DFT results

According to r2SCAN-D4//PBE0-D3(BJ), the gas-phase reaction W(OiPr)6 + H2O → W(OH)(OiPr)5 + iPrOH (remark: not checked against measurements; the barrier from the reactants' complex may be much higher) has an enthalpy of activation at 298 K (one step, relative to separated reactants) of 76.9 kJ/mol.
According to detailed balance with unit sticking on optB88-vdW//rev-vdW-DF2, BHI2/Mo(110) (remark: the same calculation in rev-vdW-DF2 missed its lab check on binding energies; some starts fell apart, so it may be short-lived) has a log10 of the desorption rate constant in s⁻¹ at 200 °C of 2.8, a log10 of the desorption rate constant in s⁻¹ at 300 °C of 5.1 and a log10 of the desorption rate constant in s⁻¹ at 400 °C of 6.8.
According to transition-state theory on optB88-vdW//r2SCAN+rVV10, 3-hexyne adsorbed on amorphous SiO2 with 4.1 OH per nm² (1.45 nm² cell, gas at 10 Pa) (remark: not checked against measurements; one patch of a glass that a learned potential made; the slab has a lower form) has a log10(θ) at adsorption-desorption equilibrium for the intact molecule, 250 °C, reactions ignored of -3.4.
At the HSE06 on r2SCAN geometries level, an O atom (bonded to 2 In and 1 Ga; 3.29 Å from the defect) at an O vacancy holding two H (charge +2; as one H on metal and a hydroxyl; the missing O was bonded to 2 In and 1 Ga; nearest metals Ga at 1.9 Å, In at 2.3 Å, In at 2.3 Å, Ga at 3.6 Å and In at 3.7 Å) in amorphous In-Ga oxide (In:Ga = 1:1) (remark: such values missed their lab check; a learned potential made the glass) shows a ¹⁷O quadrupole coupling C_Q (eQV_zz/h) of 4.07 MHz.
At the HSE06 on r2SCAN geometries level, an O atom (bonded to 2 Ga and 1 Zn; 3.52 Å from the defect) at interstitial H (charge -1; as H on metal; nearest metals In at 1.8 Å, In at 1.9 Å, Zn at 2.6 Å, Ga at 2.8 Å and In at 3.4 Å) in amorphous InGaZnO4 of low density (5.24 g/cm³) (remark: such values missed their lab check; a learned potential made the glass; usually not the lowest form at this charge; includes a lasting rearrangement of the glass) shows a ¹⁷O quadrupole coupling C_Q (eQV_zz/h) of 5.30 MHz.
According to rev-vdW-DF2, Zr in place of one Ru atom in the top plane of the Ru(0001) surface has a Zr height above the topmost atoms of the clean surface of 0.41 Å, an off-site relaxation distance of zirconium of 0.41 Å, a distance from the zirconium atom to its nearest ruthenium neighbor of 2.79 Å, a Zr Bader charge of 1.36 e and a Δr$_{max}$ (host atoms) of 0.06 Å.
At the DFT (LDA) level, defective BaTiO$_{3}$ (perovskite, 8 f.u. cell, 1 Ti vacancy + 2 O vacancies) (lowest-energy configuration found, relaxed at zero stress, space group Cm, pseudocubic axes a ≤ b ≤ c, single domain, clamped, 0 K) (remark: the same calculation in r2SCAN+rVV10 missed its lab check; seems to include a switch that may be irreversible; the cell is polar, so this may be a frozen ferroelectric's response) shows an ε$_{r}$ along b between E = −1 and +1 MV/cm of 117, an induced polarisation along the b axis at 1 MV/cm, in the stiffer sense of 8.82 μC/cm², a stored energy density at 1 MV/cm along the b axis for the stiffer field polarity of 4.56 J/cm³, a P(1 MV/cm) − P(0) along the softer sense of b of 11.73 μC/cm² and a stored energy density at 1 MV/cm along the b axis for the softer field polarity of 4.68 J/cm³.
According to B2GP-PLYP-D3(BJ)//ωB97X-D3(BJ), the gas-phase dissociation GaCl2(StBu) → GaCl2 + StBu (remark: not checked against measurements) has a bond dissociation energy at 0 K of 3.39 eV.
According to rev-vdW-DF2, the reaction HCO* → CO* + H* on Rh(111) precovered with 6.0 CO per nm² (1.01 nm² cell) (remark: not checked against measurements) has a surface reaction energy ΔE, each adsorbate in its own cell of -0.85 eV.
According to rev-vdW-DF2, *CH$_{2}$CCHCCH → *CHCCHCCH + *H on the Al/Ir-terminated IrAl(110) facet has a C-H bond length in the transition state (breaking bond) of 1.48 Å, an imaginary frequency of the transition state (magnitude, rigid slab) of 815 cm^-1, a net QTAIM charge on the adsorbate in the transition state of -1.32 e and a zero-point energy correction to the forward activation energy of -0.15 eV.
According to transition-state theory on PBE0-D3(BJ) with Lindemann falloff, the gas-phase reaction Al(EtCp)(CH3)2 → AlH(CH3)2 + cyclo[C(CHCH3)CHCHCHCH] (remark: the same calculation in ωB97M-V missed its lab check on main-group rates; the saddle lies below the separated products; a bond opens before this saddle, over an unknown barrier) has a common logarithm of an upper bound to k in s⁻¹ at 300 °C, N$_{2}$ bath gas at 100 Pa of -2.1.
At the ωB97M-V//ωB97X-D3(BJ) level, the product complex of the gas-phase reaction Si(OCH3)3(CH2CH2CH3) + Si(OH)(OSiH3)3 → Si(OCH3)2(CH2CH2CH3)(OSi(OSiH3)3) + CH3OH (singlet; second reactant: a molecular model of a lone silanol; surface modeled: silica) (remark: not checked against measurements) shows a relative enthalpy ΔH at 298 K (isolated reactants taken as zero) of -70.6 kJ/mol.
At the PBEsol on r2SCAN+rVV10 geometries level, rutile-phase TiO$_{2}$ containing 1 Ca in place of Ti and 1 vacant O site per 12 formula units (lowest-energy config. found, stress = 0, SG Pm, ideal rutile axes a ≤ b) (remark: this method missed its lab check; the rutile cell is partly reconstructed; the rutile cell can't hold a distortion that may lower it) shows an optical relative permittivity parallel to a of 6.42, a relative permittivity at optical frequencies for E ∥ b of 6.42 and a high-frequency relative permittivity parallel to the c axis of 7.47.
At the r2SCAN molecular dynamics level, one impact of a neutral 66 eV Ar atom on graphite(0001) (incident along the normal, on a line that passes 0.70 Å from C at the top and 0.72 Å from C at the top, slab at 0 K, depths below the host's highest atom, negative above it) (remark: one trajectory, not a mean) shows a kinetic energy (KE) of the substrate atoms at a simulation time of 0.7 fs of 0.00 eV, a kinetic energy (KE) of the substrate atoms at a simulation time of 4.4 fs of 0.00 eV, a kinetic energy (KE) of the substrate atoms at a simulation time of 8 fs of 0.04 eV, a kinetic energy (KE) of the substrate atoms at a simulation time of 11.9 fs of 1.05 eV, a kinetic energy (KE) of the substrate atoms at a simulation time of 15.5 fs of 7.46 eV and a kinetic energy (KE) of the substrate atoms at a simulation time of 16.5 fs of 11.45 eV.
At the PBEsol (partly with r2SCAN force constants) + T-matrix and Boltzmann transport level, nitrogen in an interstitial position in zinc-blende BP (N$_{defect}$ = 1e20 cm^-3, charge state +1, free-carrier scattering omitted) (remark: the same calculation in r2SCAN missed its lab check on dopants that give free carriers; from a small supercell, whose images affect the defect strongly) shows an average phonon-defect relaxation rate 1/τ at 1.5 THz, force-constant change only of 0.19 ns⁻¹, an average phonon-defect relaxation rate 1/τ at 2 THz, force-constant change only of 0.68 ns⁻¹, an average phonon-defect relaxation rate 1/τ at 3 THz, force-constant change only of 4.7 ns⁻¹, an average phonon-defect relaxation rate 1/τ at 4 THz, force-constant change only of 26 ns⁻¹, an average phonon-defect relaxation rate 1/τ at 6 THz, force-constant change only of 140 ns⁻¹ and an average phonon-defect relaxation rate 1/τ at 8 THz, force-constant change only of 90 ns⁻¹.
At the rev-vdW-DF2 level, the band of the bend of NH bonded to three Al (the highest in wavenumber of 3 such; one mode per cell) at the reacting site after the step N-H* + HfCl4 → N-HfCl3* + HCl on AlN(10-10) slab with a single H adsorbed on every top-layer N and a single NH$_{2}$ on every top-layer Al (simulation cell of 0.9 nm²) (remark: the product may have lower forms) shows a harmonic vibrational wavenumber ν̃ of 1073 cm^-1.
At the LAK level, CsRu2As2 in I4/mmm (r2SCAN structure) shows a product of bulk resistivity and electron mean free path for current along a, with constant mean free path of 16.5 ×10⁻¹⁶ Ω m², a resistivity–mean free path product for transport along c, constant-λ approximation of 77.5 ×10⁻¹⁶ Ω m² and a ρλ product (constant mean free path, from the direction-averaged conductivity) of 22.4 ×10⁻¹⁶ Ω m².
According to r2SCAN+rVV10, wurtzite AlN with 4.17% Mg and 4.17% Sn on the cation sublattice (unstressed, disorder represented by a single Al$_{44}$Mg$_{2}$Sn$_{2}$N$_{48}$ quasirandom cell) has an effective CN of N of 3.9 and an average first-shell bond length of N of 1.900 Å.
According to ωB97M-V/C-PCM//B3LYP-D4, the aqueous cleavage of the Sn-O bond of Sn(OH)3-OSn(OH)3 (a cluster model of SnO2) by acid hydrolysis with H3O⁺ (6 further explicit waters, etchant at 1 mol/L, hydrolysis) (remark: this method missed its lab check; the change with temperature is unreliable; the metal has fewer neighbors than in many solids, so may react far more easily than its film; the metal may hold too few waters; ωB97M-V's barriers on metals are below measured ones; forms with a further bridge, which can be much lower, were left out) has a common logarithm of the transition-state theory (TST) rate per bond per second in 1 molar etchant at 80 °C of 5.5 and a common logarithm of the transition-state theory (TST) rate per bond per second in 1 molar etchant at 160 °C of 6.9.
According to DFT (PBEsol), Mg-doped wurtzite ZnO with Mg on 75% of cation sites (zero stress, single Mg$_{36}$Zn$_{12}$O$_{48}$ SQS, homogeneous polarization switching via the nonpolar h-BN-like phase) has a P$_{sp}$ (half the switching charge along c) of 76.7 μC/cm².
At the ωB97M-V/SMD//B3LYP-D4 level, the aqueous cleavage of the Si-O bond of Si(OH)2F-OSi(OH)3 (a cluster model of SiO2) by HF (3 further explicit waters, etchant at 1 mol/L, associative path) (remark: this method missed its lab check) shows a Gibbs energy ΔG of the post-reactive complex relative to the reactants at infinite separation (25 °C) of 14.7 kJ/mol.
According to rev-vdW-DF2, CHC* → C2* + H* on the Al-terminated Al$_{3}$Ti(110) surface has a C-H bond length in the transition state (breaking bond) of 1.83 Å, an imaginary frequency of the transition state (magnitude, rigid slab) of 737 cm^-1, a net QTAIM charge on the adsorbate in the transition state of -3.02 e and a zero-point energy correction to the forward activation energy of -0.15 eV.
According to r2SCAN+rVV10, an adsorbed gold cluster of 2 atoms on the clean W-terminated WC(0001) surface (energetically best mounded or standing shape) has a shortest Au-Au internuclear distance in the cluster of 2.50 Å, a shortest interatomic distance to W in the surface of 2.69 Å, a cluster charge by Bader (QTAIM) partitioning of -0.73 e, a Hirshfeld net spin population N↑ − N↓ of the cluster of 0.0 μB and a cluster–support adhesion energy, E$_{adh}$ (gas-phase cluster fixed in the adsorbed geometry as reference, positive for binding) of 3.86 eV.
At the transition-state theory on rev-vdW-DF2//r2SCAN+rVV10 level, the reaction Si3H8(g) → Si3H7* + H* (dissociative adsorption) at two bonded surface atoms (bare Si and bare Si) on otherwise H-terminated Si(110) (simulation cell of area 1.25 nm²) (remark: r2SCAN+rVV10 missed its lab check on barriers) shows a lg(k/s⁻¹) for passage over the barrier from the adsorbed state at 800 °C of 10.0 and a lg(k/s⁻¹) for passage over the barrier from the adsorbed state at 1000 °C of 10.3.